{"compound": "Ir1 La2 Te1", "space_group": "No. 166", "method": "HSE06 hybrid DFT", "remark": "without LO-TO splitting", "maximum zone-center phonon frequency (no LO-TO splitting) [cm⁻¹]": 153}